At the r²SCAN+rVV10 level, the band of the antisymmetric C-H stretch of CH3 bonded to O (2 modes per cell) at the reacting site before the step OMe* → H2C=O* + H* (earlier: OMe is adsorbed alone) on bare Mo(110) (1.1 nm² cell) shows a mean length of the stretching bonds of 1.093 Å and a Cartesian force constant between the bond's two atoms (along the bond) of 30.0 eV/Å². At the harmonic transition-state theory on optB88-vdW//rev-vdW-DF2 level, the reaction SiH3N(CH3)2* → N(CH3)2* + SiH3* on Si-terminated tetragonal MoSi2(112) precovered with 2.4 (CH3)3CN per nm² (1.65 nm² cell) (remark: the same calculation in rev-vdW-DF2 missed its lab check on clean surfaces' barriers; DFT didn't follow the whole path; may be too fast, as any rise to the separated fragments isn't counted) shows a log10 of the forward rate constant in s⁻¹ (200 °C) of -4.1, a log10 of the forward rate constant in s⁻¹ (300 °C) of -1.7, a log10 of the forward rate constant in s⁻¹ (400 °C) of 0.1 and a log10 of the reaction probability per collision from the gas (300 °C, if the layer doesn't block it) of -13.5. At the RPBE//r²SCAN+rVV10 level, the etch step (*Ge)GeH3 + *Ge-H → *Ge + *Ge + GeH4(g) (GeH4 leaving, with a neighbour's H; once the site has reacted with 2 H2) on Ge(100)-(2×1), with one H on each dimer atom (1.28 nm² cell) (remark: r2SCAN+rVV10 missed its lab check on barriers) shows an activation barrier of 1.08 eV and an overall barrier (largest rise from any state to a later one, desorption included) of 1.08 eV. At the r²SCAN+rVV10 level, the etch step (*Si)2(*SiH)Si• + HBr(g) → (*Si)2(*SiH)SiBr + H(g) (the dangling bond taking Br from HBr) on Si(100)-(2×1), with one H on each dimer atom (1.18 nm² cell) (remark: this method missed its lab check on barriers; semilocal DFT tends to lower or remove radicals' barriers) shows an activation barrier (from the adsorbed state) of 0.54 eV, a transition-state energy (relative to the separated reactants) of 0.24 eV, a reverse barrier (from the adsorbed products) of 0.04 eV and an overall barrier (largest rise from any state to a later one, desorption included) of 0.54 eV.